Simulation summary

Task: estimate the HSE06 result for the neutral Vac_Zr defect (5-fold site) in Zr2TiC2 in C2/m (30 atoms per supercell, pure elements as reference) (remark: doubtful: it includes the strain energy of another functional's geometry).
Answer: formation energy 7.61 eV

Q: What does r2SCAN+rVV10 give for a neutral vanadium-on-Hf antisite (next to 1 C and 5 N) in Hf3VCN3 in Amm2 (32 atoms per supercell, pure elements as reference) (remark: doubtful: it includes the strain energy of another functional's geometry)?
A: The formation energy is 1.67 eV.

Q: What does r²SCAN give for a neutral K-on-Na antisite (site 2 of 2) in KNa2AsI6 in R3 (40-atom cell, from the pure elements)?
A: The formation energy is -0.37 eV.

Q: What does HSE06 give for a neutral H interstitial in Sr2Mg5Si3 in P4mm (30-atom cell, from the pure elements) (remark: doubtful: it includes the strain energy of another functional's geometry)?
A: The formation energy is -0.25 eV.

Task: estimate the PBEsol result for the neutral H_i defect in Ga3Al5P8 in Amm2 (32 atoms per supercell, pure elements as reference).
Answer: formation energy 1.65 eV

Task: estimate the r2SCAN+SOC result for a neutral N vacancy (next to 2 Ti and 4 Zr) in Hf3Zr3Ti2N8 in Cm (48-atom cell, from the pure elements).
Answer: formation energy 3.35 eV

Task: estimate the PBEsol result for the neutral Bi_Br defect in CsSrBiBr6 in P312 (27 atoms per supercell, pure elements as reference).
Answer: formation energy 3.84 eV

Q: What does r²SCAN give for the neutral Au_Sn defect (site 3 of 4) in Au7CuSn8 in P-3m1 (48 atoms per supercell, pure elements as reference) (remark: doubtful)?
A: The formation energy is 0.34 eV.

Task: estimate the MACE-MPA-0+D3(BJ) (machine-learned potential) result for the neutral Vac_S defect (site 2 of 6) in W3MoS6Te2 in P3m1 (36 atoms per supercell, pure elements as reference).
Answer: formation energy 3.46 eV

Q: What does r2SCAN+rVV10 give for the neutral Zr_Sn defect in Hf2ZrSn2Se10 in P-3m1 (45 atoms per supercell, pure elements as reference) (remark: doubtful: it includes the strain energy of another functional's geometry)?
A: The formation energy is -2.73 eV.

Task: estimate the r²SCAN result for the neutral Vac_S defect (next to 3 Hg and 1 Zn) in CdHg6ZnS8 in P-42m (32 atoms per supercell, pure elements as reference).
Answer: formation energy 1.66 eV

Q: What does SOGGA give for a neutral Al vacancy (site 3 of 3) in In2Al5Sb7 in I-4m2 (28-atom cell, from the pure elements)?
A: The formation energy is 2.14 eV.

Q: What does SevenNet-l3i5 (machine-learned potential) give for the neutral Ga_Al defect (site 2 of 3) in Ga3Al4BN8 in Cm (32 atoms per supercell, pure elements as reference)?
A: The formation energy is 1.99 eV.

Task: estimate the PET-OMat-S (machine-learned potential) result for the neutral Vac_Rh defect in Mg4Rh2PtAu in R-3m (32 atoms per supercell, pure elements as reference).
Answer: formation energy 0.83 eV

Task: estimate the r²SCAN result for a neutral Gd vacancy in BaGdO3 in R-3c (30-atom cell, from the pure elements) (remark: doubtful: it includes the strain energy of another functional's geometry).
Answer: formation energy 13.71 eV

Task: estimate the HSE06 result for the neutral Sb_Au defect in AuSn2Sb in R-3m (28 atoms per supercell, pure elements as reference) (remark: doubtful: it includes the strain energy of another functional's geometry).
Answer: formation energy 0.25 eV

Q: What does MACE-MPA-0 (machine-learned potential) give for a neutral Li vacancy (site 6 of 6) in Li3TaO4 in P2/c (48-atom cell, from the pure elements)?
A: The formation energy is 3.18 eV.

Q: What does HSE06 give for the neutral Vac_Al defect (site 1 of 3) in Y2RhAl8 in P4/mmm (33 atoms per supercell, pure elements as reference) (remark: doubtful: it includes the strain energy of another functional's geometry)?
A: The formation energy is 1.46 eV.

Q: What does r2SCAN+D3(BJ) give for the neutral Vac_La defect in LaHfNO2 in I212121 (30 atoms per supercell, pure elements as reference) (remark: doubtful: it includes the strain energy of another functional's geometry)?
A: The formation energy is 10.11 eV.

Q: What does OFR2 give for the neutral He_i defect in r-boron nitride in R3m (in the boron-rich limit, using a cell of 50 atoms) (remark: doubtful: it includes the strain energy of another functional's geometry)?
A: The formation energy is 1.06 eV.

Task: estimate the HSE06 result for the neutral Va_Hf defect in VHfTaC3 in P3m1 (24 atoms per supercell, pure elements as reference) (remark: doubtful: it includes the strain energy of another functional's geometry).
Answer: formation energy 6.95 eV

Task: estimate the r²SCAN result for the neutral Vac_Rh defect in Y4Ru3Rh in P4/mmm (32 atoms per supercell, pure elements as reference).
Answer: formation energy 1.68 eV

Q: What does SevenNet-0 (machine-learned potential) give for a neutral Ni vacancy (site 2 of 4) in TiNi9Zn2 in P4/mmm (48-atom cell, from the pure elements)?
A: The formation energy is 1.17 eV.

Task: estimate the HSE06 result for the neutral Mg_Ge defect (4-fold site) in Sr2Mg4InGe3 in P-4m2 (30 atoms per supercell, pure elements as reference) (remark: doubtful: it includes the strain energy of another functional's geometry).
Answer: formation energy 0.48 eV